Calculations on Ag2In2Se3S (Pc, No. 7) with HSE yield a mass density of 5.414 g/cm3, an average nearest-neighbour interatomic distance of 2.545 angstrom, an a-axis length of 6.957 angstrom, a lattice parameter b of 7.336 angstrom, a c lattice constant of 11.02 angstrom and a conventional unit cell angle β of 128.8 °. With HSE, we obtain for Fr3CsH4O4 (P1) a mass density of 5.851 g/cm3, an average nearest-neighbour interatomic distance of 1.666 angstrom, an a-axis length of 6.400 angstrom, a lattice parameter b of 6.420 angstrom, a c lattice constant of 6.421 angstrom and a Fr–neighbour distance averaged over the 11 closest atoms of 3.277 angstrom. Calculations on Pd3Pt2Ag3 (Amm2, No. 38) with r²SCAN yield a mass density of 13.62 g/cm3, an average nearest-neighbour interatomic distance of 2.755 angstrom, an a-axis length of 2.786 angstrom, a lattice parameter b of 15.90 angstrom, a c lattice constant of 5.688 angstrom and a Pt–neighbour distance averaged over the 12 closest atoms of 2.806 angstrom. Calculations on SrCaAg4Al4 (Imma, No. 74) with r²SCAN yield a mass density of 5.194 g/cm3, an average nearest-neighbour interatomic distance of 2.764 angstrom, a Sr–neighbour distance averaged over the 16 closest atoms of 3.465 angstrom and a Ca–neighbour distance averaged over the 16 closest atoms of 3.435 angstrom. Calculations on Tl4Ga4S6TeSe (Cm) with r²SCAN yield a mass density of 6.200 g/cm3, an average nearest-neighbour interatomic distance of 2.486 angstrom, an a-axis length of 9.906 angstrom, a lattice parameter b of 7.811 angstrom, a c lattice constant of 11.41 angstrom and a conventional unit cell angle β of 114.8 °. Calculations on ordered In0.5Ga0.5As (Cmmm, No. 65) with HSE yield a mass density of 5.129 g/cm3, an average nearest-neighbour interatomic distance of 2.512 angstrom, an a-axis length of 9.993 angstrom, a lattice parameter b of 10.41 angstrom, a c lattice constant of 4.161 angstrom and an In–neighbour distance averaged over the 4 closest atoms of 2.636 angstrom. Calculations on CsLaTe2 (C2/m, No. 12) with HSE yield a mass density of 5.020 g/cm3, an average nearest-neighbour interatomic distance of 3.404 angstrom and a Te–neighbour distance averaged over the 3 closest atoms of 3.254 angstrom. With HSE, we obtain for Zr3SnO8 (I-42m, No. 121) a mass density of 6.382 g/cm3, an average nearest-neighbour interatomic distance of 2.031 angstrom, an a-axis length of 5.078 angstrom, a c lattice constant of 10.50 angstrom, a Zr–neighbour distance averaged over the 4 closest atoms of 2.092 angstrom and a Sn–neighbour distance averaged over the 4 closest atoms of 1.968 angstrom. Calculations on Cs2LiCdF6 (Fm-3m, No. 225) with GGA-PBEsol yield a mass density of 5.143 g/cm3, an average nearest-neighbour interatomic distance of 2.330 angstrom, an a-axis length of 8.639 angstrom and a Cs–neighbour distance averaged over the 12 closest atoms of 3.054 angstrom. Calculations on W3S4TeSe (Imm2) with rev-vdW-DF2 yield a mass density of 8.098 g/cm3, an average nearest-neighbour interatomic distance of 2.482 angstrom, an a-axis length of 3.246 angstrom, a lattice parameter b of 39.92 angstrom, a c lattice constant of 5.609 angstrom and a Se–neighbour distance averaged over the 3 closest atoms of 2.525 angstrom. With r²SCAN, we obtain for Ba3MgCd3Au4 (Cm, No. 8) a mass density of 8.664 g/cm3, an average nearest-neighbour interatomic distance of 2.999 angstrom, an a-axis length of 17.76 angstrom, a lattice parameter b of 4.583 angstrom, a c lattice constant of 8.304 angstrom and a conventional unit cell angle β of 117.7 °. Calculations on Ga5NP4 (I-4, No. 82) with HSE yield a mass density of 4.451 g/cm3, an average nearest-neighbour interatomic distance of 2.167 angstrom, an a-axis length of 8.305 angstrom, a c lattice constant of 5.264 angstrom and an average nearest-neighbor distance for gallium atoms of 2.065 angstrom. With r2SCAN+D3(BJ), we obtain for HfZr2S6 (P-31m, No. 162) a mass density of 4.532 g/cm3, an average nearest-neighbour interatomic distance of 2.541 angstrom and a Hf–neighbour distance averaged over the 6 closest atoms of 2.535 angstrom. With r²SCAN, we obtain for Ni3AlZn2Ga (C2/m, No. 12) a mass density of 7.363 g/cm3, an average nearest-neighbour interatomic distance of 2.447 angstrom, an a-axis length of 5.650 angstrom, a lattice parameter b of 7.993 angstrom, a c lattice constant of 4.913 angstrom and a conventional unit cell angle β of 124.9 °. Calculations on RbNaCuP (P21/m, No. 11) with GGA-PBEsol yield a mass density of 3.328 g/cm3, an average nearest-neighbour interatomic distance of 2.687 angstrom, an a-axis length of 6.133 angstrom, a lattice parameter b of 5.260 angstrom, a c lattice constant of 6.396 angstrom and a conventional unit cell angle β of 101.0 °. Calculations on RbNa2ReO4 (I-4, No. 82) with GGA-PBEsol yield a mass density of 4.760 g/cm3, an average nearest-neighbour interatomic distance of 2.080 angstrom, an a-axis length of 5.744 angstrom and a Na–neighbour distance averaged over the 4 closest atoms of 2.372 angstrom. Calculations on InGa3Al2Te6 (Cm, No. 8) with HSE06+D3 yield a mass density of 4.949 g/cm3, an average nearest-neighbour interatomic distance of 2.592 angstrom, an a-axis length of 17.97 angstrom, a lattice parameter b of 4.122 angstrom, a c lattice constant of 10.71 angstrom and a conventional unit cell angle β of 104.7 °. With r²SCAN, we obtain for Ru8CoRhNi6 (Cm, No. 8) a mass density of 11.08 g/cm3, an average nearest-neighbour interatomic distance of 2.543 angstrom, an a-axis length of 5.274 angstrom, a lattice parameter b of 16.43 angstrom, a c lattice constant of 5.273 angstrom and a conventional unit cell angle β of 119.8 °. With r²SCAN, we obtain for Ti3RhCo4Ir4 (P2/m, No. 10) a mass density of 12.95 g/cm3, a lattice parameter b of 3.770 angstrom, a conventional unit cell angle β of 107.6 ° and an Ir–neighbour distance averaged over the 12 closest atoms of 2.672 angstrom. With r2SCAN+D3(BJ), we obtain for RhSb3Se4S4 (C2/m, No. 12) a mass density of 5.392 g/cm3, an average nearest-neighbour interatomic distance of 2.526 angstrom, an a-axis length of 12.57 angstrom, a lattice parameter b of 7.373 angstrom, a c lattice constant of 7.389 angstrom and a conventional unit cell angle β of 124.9 °. With r²SCAN, we obtain for Ru2Cu7PtAl4 (Amm2, No. 38) a mass density of 8.613 g/cm3, an average nearest-neighbour interatomic distance of 2.535 angstrom, an a-axis length of 3.825 angstrom, a lattice parameter b of 3.824 angstrom, a c lattice constant of 25.05 angstrom and a Cu–neighbour distance averaged over the 12 closest atoms of 2.597 angstrom. Calculations on NbMoWSSe5 (Cm, No. 8) with r2SCAN+D3(BJ) yield a mass density of 7.212 g/cm3, an average nearest-neighbour interatomic distance of 2.495 angstrom, an a-axis length of 17.38 angstrom, a lattice parameter b of 3.342 angstrom, a c lattice constant of 6.620 angstrom and a conventional unit cell angle β of 106.7 °. With r²SCAN, we obtain for Ni6SnGeSe8 (Imm2) a mass density of 6.007 g/cm3, an average nearest-neighbour interatomic distance of 2.336 angstrom, an a-axis length of 7.613 angstrom, a lattice parameter b of 7.796 angstrom, a c lattice constant of 10.95 angstrom and a Ge–neighbour distance averaged over the 4 closest atoms of 2.475 angstrom. With HSE06+D3, we obtain for GeSSe (P21/c) a mass density of 3.662 g/cm3, an average nearest-neighbour interatomic distance of 2.269 angstrom, an a-axis length of 6.833 angstrom, a lattice parameter b of 8.016 angstrom, a c lattice constant of 6.366 angstrom and a conventional unit cell angle β of 107.2 °. Experimentally, GeSSe (α) has a density of 4 g/cm³.